{"compound": "cubic AgCoZnGa", "space_group": "F-43m, #216", "system": "on the lattice of IrCoZnGa", "method": "PBEsol+DMFT", "theoretical band-gap energy [eV]": 0.0}
{"compound": "monoclinic Li2MgI4", "space_group": "C2/m, #12", "method": "evGW0@r2SCAN", "theoretical minimum direct band gap [eV]": 5.540}
{"compound": "SrLaAuSTe2", "space_group": "Cmcm", "method": "PET-OMAD-S+D3(BJ) (machine-learned potential)", "formation energy [eV atom⁻¹]": -1.4}
{"compound": "cubic Zn2Al", "space_group": "Fm-3m, #225", "method": "MS2", "density of states within about 0.2 eV of the Fermi energy [states/eV per atom]": 0.322, "average Fermi velocity [10⁵ m/s]": 12.58}
{"compound": "zinc-blende BeSe", "space_group": "F-43m", "method": "r²SCAN", "K0 [GPa]": 80, "expt.": "bulk modulus 92.2 GPa"}
{"compound": "Cs2Au6Se3S", "space_group": "Cm", "method": "RS-DDH", "theoretical minimum direct band gap [eV]": 2.575}
{"compound": "HgGaAlSeTe3", "space_group": "P1", "method": "GGA-PBEsol", "theoretical minimum direct band gap [eV]": 1.081}
{"compound": "tetragonal Sr3Sc2O6", "space_group": "I4/mmm, #139", "method": "r²SCAN", "static k value": 25}